{"compound": "Nb₆IrSi", "space_group": "P4̄m2", "method": "r2SCAN meta-GGA", "bulk modulus [GPa]": 210}